DFT results

| Crystal | Symmetry | Method | Volume [Å3/atom] |
|---|---|---|---|
| H2BiSbS4 | Cm | rVV10 | 23.4 |